First-principles data

Within DFT-r2SCAN, monoclinic Mg2O7V2 (C2/m, #12) is found to have an energy above hull of 14 meV/atom, a cohesive energy of 5.74 eV/atom and a density of 3.29 g/cm³. Experiment gives Mg2O7V2 (triclinic, P-1) a density of 3.26 g/cm³ (from X-ray cell).
Within r²SCAN + spin-orbit coupling, conduction electrons in rhombohedral Ba3Bi2O8 (R-3m, #166) is found to have a highest power factor over relaxation time (300 K) of 2.5 ×10¹⁰ W/(m K² s), a highest power factor over relaxation time (600 K) of 6.7 ×10¹⁰ W/(m K² s) and a highest power factor over relaxation time (900 K) of 12 ×10¹⁰ W/(m K² s).
AsTe (P-1) was studied in r²SCAN+rVV10 (remark: without LO-TO splitting), where its highest zone-center phonon equals 242 cm-1.
Within r²SCAN+rVV10 and r²SCAN, Rb3Sc2Cl9 (R-3c) is found to have a strongest infrared line of 350 cm-1, a strongest infrared line's intensity of 968 km/mol, a total infrared intensity of 2646 km/mol and a highest polar longitudinal frequency of 392 cm-1.
C-type Lu2O3 was studied in DFT-r2SCAN, where its mean longitudinal polar phonon equals 70 meV.
Within DFT-r2SCAN, double perovskite GdO6SbSr2 (600 K) is found to have a cubic forces at classical thermal displacements percent of harmonic of 20, a four phonon percent of heat carrying phonons scattering of 16 and a tunnelling percent of conductivity of 30.
monoclinic O6SrTa2 (C2/m, #12) was studied in DFT-r2SCAN, where its energy above hull equals 54 meV/atom, its cohesive energy equals 7.10 eV/atom, its density equals 6.85 g/cm³ and its formation energy with spin-orbit coupling equals -3.238 eV/atom.
Within DFT-r2SCAN, trippkeite As2CuO4 is found to have a mean linear thermal expansion (100 K) of 14.7 ppm/K, a mean linear thermal expansion (200 K) of 17.4 ppm/K, a mean linear thermal expansion (300 K) of 18.6 ppm/K, a mean linear thermal expansion (400 K) of 19.2 ppm/K and a mean linear thermal expansion (500 K) of 19.5 ppm/K.
Within DFT-r2SCAN, monoclinic NdO12P4Rb (C2/c, #15) is found to have a mean on site force constant (Rb) of 32 N/m, a mean on site force constant (Nd) of 219 N/m, a mean on site force constant (P) of 1034 N/m and a mean on site force constant (O) of 386 N/m.
monoclinic GeNa2S3 (P21/c, #14) was studied in DFT-r2SCAN, where its vibrational free energy (50 K) equals 35 meV/atom, its vibrational free energy (100 K) equals 31 meV/atom, its vibrational free energy (200 K) equals 13 meV/atom, its vibrational free energy (298 K) equals -16 meV/atom, its vibrational free energy (600 K) equals -146 meV/atom and its vibrational free energy (1000 K) equals -377 meV/atom.
Holes in the valence band of tetragonal Cl2Tl (I41/a, #88) was studied in r²SCAN + spin-orbit coupling (remark: The holes are so heavy that they may hop rather than move in bands, which the calculation assumes), where its Seebeck coefficient at 600 K (doping 1e+18 per cm³) equals 785 μV/K, its Seebeck coefficient at 600 K (doping 1e+19 per cm³) equals 586 μV/K, its Seebeck coefficient at 600 K (doping 1e+20 per cm³) equals 388 μV/K and its Seebeck coefficient at 600 K (doping 1e+21 per cm³) equals 190 μV/K.
Within DFT-r2SCAN, monoclinic PRuSe (P21/c, #14) (300 K) is found to have a median free path (heat carriers) of 100 nm, a median speed (heat carriers) of 3.6 km/s and a median lifetime (heat carriers) of 26 ps.
CaCrO(PO4) (C2/c) was studied in r²SCAN+U, where its isochoric specific heat at 298 K equals 0.664 J/(g K).
Within DFT-r2SCAN, tetragonal InMgO4Rh (P4122, #91) (300 K) is found to have a cubic forces at classical thermal displacements percent of harmonic of 16, a four phonon percent of heat carrying phonons scattering of 3 and a tunnelling percent of conductivity of 1.
Within DFT-r2SCAN, TlZn(SO4)Cl (P21/c) is found to have a vibrational free energy (50 K) of 69 meV/atom, a vibrational free energy (100 K) of 64 meV/atom, a vibrational free energy (200 K) of 46 meV/atom, a vibrational free energy (298 K) of 20 meV/atom, a vibrational free energy (600 K) of -96 meV/atom and a vibrational free energy (1000 K) of -302 meV/atom.
monoclinic Cu2GaInSe2Te2 (C2, #5) was studied in r²SCAN+rVV10 and r²SCAN, where its largest shear thickness coupling k2 equals 0.0 %, its largest clamped film e31f equals 0.04 C/m² and its largest harvesting figure equals 0 GPa.
Within DFT-r2SCAN, tetragonal ordered Hf0.5Ti0.5N (I41/amd, #141) is found to have a resistivity rise at 300 K of 0.40 % per K, a resistivity at 77 K of 3.3 μΩ cm, a resistivity of 8nm wire along best of three axes at 300 K of 29 μΩ cm, a current weighted mean free path at 300 K of 2.8 nm, a Drude lifetime at 300 K of 3.5 fs and an electronic thermal conductivity by Wiedemann Franz at 300 K of 28 W/(m K).
orthorhombic CrPTa (Pnma, #62) was studied in DFT-r2SCAN, where its mean phonon frequency (Ta) equals 131 cm-1, its mean phonon frequency (Cr) equals 272 cm-1 and its mean phonon frequency (P) equals 361 cm-1.
Within DFT-r2SCAN, trigonal Cu2LiP2Y (P-3m1, #164) is found to have a highest phonon energy of 49 meV.
Conduction electrons in rhombohedral Ag3Se3Y (R-3, #148) was studied in r²SCAN + spin-orbit coupling, where its Seebeck coefficient at 600 K (doping 1e+18 per cm³) equals -361 μV/K, its Seebeck coefficient at 600 K (doping 1e+19 per cm³) equals -178 μV/K and its Seebeck coefficient at 600 K (doping 1e+20 per cm³) equals -60 μV/K.
Within HSE06 + spin-orbit coupling, conduction electrons in rhombohedral Ga4HgP4Se (R3m, #160) is found to have a Seebeck coefficient at 900 K (doping 1e+18 per cm³) of -591 μV/K, a Seebeck coefficient at 900 K (doping 1e+19 per cm³) of -403 μV/K, a Seebeck coefficient at 900 K (doping 1e+20 per cm³) of -251 μV/K and a Seebeck coefficient at 900 K (doping 1e+21 per cm³) of -118 μV/K.
monoclinic BiCl6Lu (C2, #5) was studied in r²SCAN+rVV10, where its vibrational free energy (50 K) equals 25 meV/atom, its vibrational free energy (100 K) equals 18 meV/atom, its vibrational free energy (200 K) equals -7 meV/atom, its vibrational free energy (298 K) equals -44 meV/atom, its vibrational free energy (600 K) equals -201 meV/atom and its vibrational free energy (1000 K) equals -467 meV/atom.
tetragonal B2BaIr2 (I4/mmm, #139) was studied in r²SCAN + spin-orbit coupling (remark: The undoped crystal's own electrons and holes change the coefficient by 10 μV/K or more up to 10²¹ per cm³ at 300 K, up to 10²¹ at 600 K and up to 10²¹ at 900 K, and the second set's often at heavier doping and lower temperature too. Those values hang on the overlap, and on giving electrons and holes the same relaxation time. r2SCAN can close a real gap. HSE06 gives these bands no gap), where its undoped conductivity over relaxation time (300 K) equals 200 ×10¹⁸ per Ω m s, its undoped conductivity over relaxation time (600 K) equals 200 ×10¹⁸ per Ω m s and its undoped conductivity over relaxation time (900 K) equals 200 ×10¹⁸ per Ω m s.
Within DFT-r2SCAN, Mg2MoO4(SeO3) (P21) (at 300 K) is found to have a lattice thermal conductivity (a) of 2.3 W/(m K), a lattice thermal conductivity (b) of 1.9 W/(m K) and a lattice thermal conductivity (c) of 2.0 W/(m K).